Simulation summary

| compound | space group | method | remark | mixing enthalpy with respect to P-1 BaBiO3 and P-1 BaSbO3 [meV/atom] |
|---|---|---|---|---|
| monoclinic Ba2BiSbO6 | No. 12 | r2SCAN+rVV10 | doubtful: it includes the strain energy of another functional's geometry | -141.9 |